According to r2SCAN+rVV10, a C atom (in C6H8Ru; bonded to 2 H and 2 C; one of 2 alike) of reacted (benzene)(1,3-cyclohexadiene)ruthenium (split into C6H8Ru (on Mo and O) and C6H6 (with no bond to the surface)) on Mo(110), with half a layer of O in threefold hollows (2×1) (coverage 0.89 per nm²) (remark: other products may be lower) has a shortest C–H bond of 1.09 Å, a maximum C–H bond length of 1.10 Å, a C-C bond length (min) of 1.51 Å, a length of the longest carbon–carbon bond of 1.54 Å and a perpendicular height above the outermost heavy atom of the adsorbate-free substrate of 3.6 Å.
At the r2SCAN+rVV10 level, a C atom (bonded to 3 H and C) of intact adsorbed Si(nPr)Cl3 on Ru(0001) (clean surface) (coverage 0.99 per nm²) (remark: at best metastable, as a reacted form is lower) shows a shortest C–H bond of 1.09 Å, a maximum C–H bond length of 1.10 Å, a bond length d(C-C) of 1.52 Å and a perpendicular height above the outermost heavy atom of the adsorbate-free substrate of 3.6 Å.